PBEsol+DMFT at 600 K with U = 3.1 eV and J = 0 eV, paramagnetic predicts that Li2Sr2Nb3O10 (space group I4/mmm) (u: 3.1, j: 0.0, double counting: following, bands: pbesol, kelvin: 600) has a gap in the paramagnetic DMFT spectral function of 0.0 eV, a m*/m_band (DMFT) of 1.15, a linear specific-heat coefficient γ (DMFT, per f.u.) of 10.4 mJ/(mol K²), a largest persistent on-site moment along one axis in the paramagnetic DMFT solution of 0.16 μ_B and a largest instantaneous local magnetic moment along one axis from DMFT of 1.379 μ_B.
PBEsol+DMFT at 600 K with a fixed double counting, paramagnetic gives Au2MnAl (space group Fm-3m, cubic) a gap in the paramagnetic DMFT spectral function of 0.0 eV, a largest instantaneous local magnetic moment along one axis from DMFT of 3.80 μ_B and a largest persistent on-site moment along one axis in the paramagnetic DMFT solution of 3.69 μ_B.